{"compound": "La3Ag3Au2", "space_group": "P-62m, no. 189", "system": "Mössbauer hyperfine parameters of 197Au", "method": "r²SCAN", "quadrupole splitting (Au) [mm/s]": 2.21, "field gradient Vzz (Au) [×10²¹ V/m²]": 20.8, "field gradient's asymmetry (Au)": 0.00}
{"compound": "ordered Ag2Te0.75Se0.25", "space_group": "P1, no. 1", "system": "holes in the valence band", "method": "r²SCAN+SOC", "remark": "The undoped crystal's own electrons and holes change the coefficient by 10 μV/K or more up to 10¹⁹ per cm³ at 600 K and up to 10²⁰ at 900 K, and the second set's often at heavier doping and lower temperature too. Those values, of which some even have their sign reversed, hang on the gap, and on giving electrons and holes the same relaxation time. r2SCAN usually makes a gap too narrow. HSE06 gives these bands a gap of 0.56 eV", "Seebeck coefficient at 300 K (doping 1e+21 per cm³) [μV/K]": 39}
{"compound": "Sc2Zr8O19", "space_group": "P-4m2, no. 115", "system": "conduction electrons", "method": "r²SCAN+SOC", "Seebeck coefficient at 300 K (doping 1e+18 per cm³) [μV/K]": -463, "Seebeck coefficient at 300 K (doping 1e+19 per cm³) [μV/K]": -264, "Seebeck coefficient at 300 K (doping 1e+20 per cm³) [μV/K]": -78}
{"compound": "Ca3C3Se", "space_group": "P-6m2, no. 187", "method": "HSE06+SOC", "undoped Seebeck coefficient (900 K) [μV/K]": 32}
{"compound": "ZnTiF6 (zinc hexafluorotitanate)", "space_group": "R-3, no. 148", "system": "Nb(Ti)", "method": "r²SCAN with HSE06 band edges", "remark": "further charges may be stable", "transition level below conduction band (+1/0) [eV]": 1.02}
{"compound": "CrRh6Ga", "space_group": "P4/mmm, no. 123", "method": "r²SCAN+SOC", "magnetic anisotropy constant [MJ/m³]": 0.45, "magnetic anisotropy energy [meV per magnetic atom]": 0.31}
{"compound": "MnFeP2", "space_group": "P21/m, no. 11", "method": "r²SCAN+SOC", "orbital moments (spins along b, Mn) [μB]": 0.020, "orbital moments (spins along b, Fe) [μB]": 0.021, "orbital moments (spins along [−0.73 0 1], Mn) [μB]": 0.024, "orbital moments (spins along [−0.73 0 1], Fe) [μB]": 0.023}
{"compound": "hcp terbium", "method": "r²SCAN+D3", "remark": "4f moments left out", "spin moment of Tb [μB]": 0.21, "experiment": "ordered moment = 9.5 μB (hcp, for Tb, neutron diffraction)"}
{"compound": "V12FeSi3", "space_group": "Pmmm, no. 47", "method": "r²SCAN+SOC", "magnetic anisotropy constant [MJ/m³]": 0.026, "magnetic anisotropy energy [meV per magnetic atom]": 0.033}
{"compound": "BaSrCa2Pt", "space_group": "P4/mmm, no. 123", "method": "r²SCAN", "quadrupole coupling size (Sr) [MHz]": 76.2, "highest NQR line (Sr) [MHz]": 12.7, "field gradient's asymmetry (Ca)": 0.04}
{"compound": "Ca5Ga6O14", "space_group": "Cmc21", "system": "Mn on Ga's site, site 8b at 0.14 0.15 0.74", "method": "r²SCAN with HSE06 band edges", "classical barrier to nonradiative capture (electron capture at charge +1) [eV]": 0.18}
{"compound": "tetragonal Nb5Se4 (110)/monoclinic BiVO4 (11-1)", "method": "r²SCAN+rVV10 with HSE06 band edges", "remark": "this method failed a lab check: a barrier's change between two metals on one substrate", "electron barrier [eV]": 0.54}
{"compound": "C28H26FeN4O18", "space_group": "P-1, no. 2", "method": "r²SCAN+rVV10", "field gradient Vzz (Fe) [×10²¹ V/m²]": 10.0, "field gradient's asymmetry (Fe)": 0.83}
{"compound": "Ba4Zn3F14", "space_group": "P-62m, no. 189", "method": "r²SCAN", "remark": "signs depend on the cell's orientation", "Pockels coefficient (r11) [pm/V]": 0.06}
{"compound": "ordered Cs0.5Li0.5Cl", "space_group": "C2/c, no. 15", "method": "r²SCAN+rVV10 and r²SCAN", "hole Frohlich coupling": 11.7}
{"compound": "MgCu2", "space_group": "Fd-3m", "method": "SCAN", "isotropic shear modulus [GPa]": 44.0, "isotropic Young's modulus [GPa]": 116, "isotropic Poisson's ratio": 0.316, "elastic constant C11 [GPa]": 150, "elastic constant C12 [GPa]": 82.7, "elastic constant C13 [GPa]": 82.7, "experiment": "shear modulus = 36 GPa (Voigt average from measured stiffnesses), C11 = 125 GPa, C12 = 71.7 GPa"}